Calculated properties

- TS of the protolysis Ta(NH2)I4(g) + NH3(g) → Ta(NH2)2I3(g) + HI(g), singlet path, step 2 of 2: ωB97X-D3(BJ) H-I distance (bond that the reaction forms) 1.78 Å, H-I Mayer bond order (bond that the reaction forms) 0.72
- encounter complex in the gas-phase protolytic reaction of Hf(NH2)2I2 with NH3 yielding Hf(NH2)3I and HI, singlet: ωB97X-D3(BJ) H-I distance (bond that the reaction forms) 3.34 Å, H-I Mayer bond order (bond that the reaction forms) 0.00
- gas-phase protonolysis TS for HfI4 + (CH3)3CNH2 → Hf((CH3)3CNH)I3 + HI, singlet path: ωB97X-D3(BJ) H-I distance (forming bond) 1.66 Å, H-I Mayer bond order (forming bond) 0.82
- gas-phase reaction RhClI2 + HI → RhI3 + HCl: ωB97X-D3(BJ) H-I distance (reacting bond in the second reactant) 1.61 Å, H-I Mayer bond order (reacting bond in the second reactant) 0.99
- the transition state of the gas-phase silylation MoI4 + SiHCl3 → Mo(SiCl3)I3 + HI, triplet path: ωB97X-V H-I distance (forming bond) 1.92 Å, H-I Mayer bond order (forming bond) 0.39